{"compound": "TaGa₂O₄", "space_group": "Imma", "method": "r²SCAN", "E_form [eV/atom]": -1.83}